Crystal; Symmetry; Case; Method; Remark; Isotropic ²⁹Si hyperfine coupling a [MHz]; Axial ²⁹Si hyperfine coupling b (A∥ = a + 2b) [MHz]
diamond cubic silicon; Fd-3m; (C_i–Ga_Si) defect complex, charge 0, spin 1/2, about C2v symmetry, nucleus: Si with 1 C at 1.82 Å and 3 Si at 2.33 to 2.46 Å, 1.82 Å from the atom with the most spin, mean of 2 alike; r2SCAN on HSE06 geometries; the isotropic part lacks core polarization; 32.6; -0.82